Within r2SCAN+rVV10, a shorted FeCAP made of (001)-oriented Pca21 Hf<sub>0.5</sub>Zr<sub>0.5</sub>O<sub>2</sub> and Mo(110) electrodes (8 cation planes thick, ordered alloy, bcc Mo strained to fit the film, abrupt single-domain model, polarization counted from cubic fluorite, with 1/2 H added for each outermost cation at its top interface, polarized away from the top interface, planes counted from the interface that the polarization points away from) (remark: not checked against measurements) is found to have a N(E<sub>F</sub>) in cation plane 7 of 0.0084 per eV per cation and a N(E<sub>F</sub>) in cation plane 8 of 0.16 per eV per cation.
Within r2SCAN+rVV10, a shorted capacitor of polar (Pca21) Hf0.5Zr0.5O2 (001) between W(110) electrodes (8 cation planes thick, ordered alloy, at -2% biaxial strain, bcc W strained to fit the film, abrupt single-domain model, polarization counted from cubic fluorite, planes counted from the interface that the polarization points away from) (remark: not checked against measurements) is found to have a N(E<sub>F</sub>) in cation plane 7 of 0.0068 per eV per cation and a N(E<sub>F</sub>) in cation plane 8 of 0.20 per eV per cation.
a shorted capacitor of polar (Pca21) Hf0.5Zr0.5O2 (001) between Ti-ended TiN(111) electrodes (8 cation planes thick, ordered alloy, at +2% biaxial strain, rock-salt TiN strained to fit the film, abrupt single-domain model, polarization counted from cubic fluorite, planes counted from the interface that the polarization points away from) was studied in r2SCAN+rVV10 (remark: not checked against measurements), where its N(E<sub>F</sub>) in cation plane 7 equals 0.15 per eV per cation and its N(E<sub>F</sub>) in cation plane 8 equals 0.31 per eV per cation.
tetragonal (P4mm) PbTiO<sub>3</sub>(001) sandwiched between RuO<sub>2</sub>-terminated SrRuO<sub>3</sub>(001) electrodes under short-circuit conditions (17 cation planes thick, ending in PbO, cubic perovskite SrRuO3 strained to fit the film, abrupt single-domain model, with Ba in place of all the outermost cations at its top interface, polarized toward the top interface, planes counted from the interface that the polarization points away from) was studied in r2SCAN+rVV10 (remark: not checked against measurements), where its N(E<sub>F</sub>) in cation plane 7 equals 1.1e-06 per eV per cation, its N(E<sub>F</sub>) in cation plane 8 equals 1.3e-06 per eV per cation, its N(E<sub>F</sub>) in cation plane 9 equals 1.9e-06 per eV per cation, its N(E<sub>F</sub>) in cation plane 10 equals 7.3e-06 per eV per cation, its N(E<sub>F</sub>) in cation plane 11 equals 1.5e-05 per eV per cation and its N(E<sub>F</sub>) in cation plane 12 equals 0.00020 per eV per cation.